Calculated properties

With r2SCAN meta-GGA, we obtain for Sr2PbGe2 (No. 65) a C44 of 17.6 GPa, a C55 of 33.7 GPa and a C66 of 15.9 GPa.